Q: What does r²SCAN give for monoclinic CsF4 (P2_1/c)?
A: The field gradient Vzz (Cs) is 6.59 ×10²¹ V/m², the field gradient's asymmetry (Cs) is 0.11, the quadrupole coupling size (Cs) is 0.546 MHz and the highest NQR line (Cs) is 0.117 MHz.